Q: What does PET-MAD-S 1.6 (machine-learned potential) give for Nb4Pt [R-3m, no. 166]?
A: The E_form is -0.21 eV per atom.

Q: What does DFT-HSE06 give for BaSrNi2S6 [P-3m1, no. 164] (superlattice with 2/2 periodicity)?
A: The atomic volume is 21.1 Å³/atom.

Task: estimate the SevenNet-l3i5 (machine-learned potential) result for Fe2CuCo2NiCdGa [P-4m2, no. 115] (superlattice with 2/2 periodicity).
Answer: elastic stiffness c44 63.18 GPa, polycrystalline Poisson's ratio ν (Hill average) 0.368, polycrystalline longitudinal elastic wave velocity vl 4.789 km/s, aggregate shear-wave velocity VS 2.186 km/s and θD from elastic constants 314.5 K

Task: estimate the PET-MAD-S 1.6 (machine-learned potential) result for TlInSb4 [P6/mmm, no. 191] (superlattice with 1/1 periodicity).
Answer: elastic stiffness c11 27.72 GPa, elastic stiffness c12 37.39 GPa, elastic stiffness c13 12.47 GPa, elastic stiffness c33 24.86 GPa and elastic stiffness c44 5.36 GPa

Q: What does rSCAN give for TiCoSi [Pnma]?
A: The DOS near EF (about ±0.4 eV) is 0.720 states/eV per atom.

Task: estimate the SCAN result for IrPtAl2 [Fm-3m, no. 225] (superlattice with 1/1 periodicity).
Answer: atomic volume 13.5 Å³/atom

Q: What does DFT-r2SCAN give for Pd2Ga3 [P-3m1, no. 164]?
A: The density is 8.633 g cm⁻³, the mean nearest-neighbor separation is 2.536 Å, the a-axis lattice constant is 4.248 Å, the cell length c is 5.195 Å and the average nearest-neighbor distance around Ga (CN = 6) is 2.646 Å.

Q: What does DFT-HSE06 give for BeCd2SSe2 [Imm2, no. 44]?
A: The atomic volume is 23.4 Å³/atom.

Task: estimate the DFT-PBEsol result for HfBiSb [P4/nmm, no. 129] (superlattice with 1/1 periodicity).
Answer: E_form -0.20 eV per atom

Q: What does PET-OMAD-S (machine-learned potential) give for Y6Ru4ZnCd [P4/mmm, no. 123] (superlattice with 1/1 periodicity)?
A: The E_form is -0.35 eV per atom.

Q: What does r²SCAN+D3(BJ) give for a 2D sheet of SnHgSe2 (180°-twisted bilayer, Se-on-Sn stacking) (remark: doubtful: the gap is so narrow that the bands may be crossed or inverted)?
A: The calculated energy gap is 0.02 eV.

Q: What does DFT-r2SCAN give for Ca2Pd2In [Immm, no. 71]?
A: The E_form is -0.75 eV per atom.